* wurtzite zinc(II) oxide in No. 186, substitutional Li on the Zn site complexed with substitutional S on the O site, charge 0, spin 1/2, about Cs symmetry, nucleus: Zn with 3 O at 1.93 to 1.95 Å and 1 S at 2.30 Å, 2.3 Å from the atom with the most spin: HSE06 (remark: this charge is never the stable one; the isotropic part lacks core polarization) principal ⁶⁷Zn hyperfine value (smallest in size) -9.99 MHz, principal ⁶⁷Zn hyperfine value (middle in size) -15.8 MHz, principal ⁶⁷Zn hyperfine value (largest in size) -17.3 MHz